{"compound": "amorphous SiO2 with 4.1 F per nm²", "system": "etch step (*O)SiF3 + CF3(g) → *O• + SiF3(CF3)(g) (CF3• breaking the last Si-O back bond, from the Si side; once the site has reacted with 2 HF), at a site where one Si atom starts bonded to F at 1.56, F at 1.57, F at 1.57, O at 1.60 Å, 1.45 nm² cell", "method": "transition-state theory on HSE06-D3(BJ)//r²SCAN+rVV10 with a CCSD(T) cluster correction", "remark": "this method missed its lab check on barriers; a lower path may exist; one patch of a glass that a learned potential made; one site of one small amorphous model; semilocal DFT tends to lower or remove radicals' barriers; the surface is metastable, as it has a lower form", "log10 of the reaction rate per free site (s⁻¹) from the gas at 1 Torr and 25 °C": -59.9, "log10 of the reaction rate per free site (s⁻¹) from the gas at 1 Torr and 250 °C": -34.1, "log10 of the reaction rate per free site (s⁻¹) from the gas at 1 Torr and 600 °C": -20.2, "base-10 logarithm of the forward rate constant in s⁻¹ at 25 °C, with the adsorbed state as the initial state": -50.8}